DFT results

| Compound | Space group | Theory | Remark | Alloy formation enthalpy from the P-43m parent compounds CuGaC4N4 and CuGaC4P4 [meV/atom] |
|---|---|---|---|---|
| CuGaC4PN3 | R3m | LDA | doubtful: the cell and its end members may not have kept one structure | -32.81 |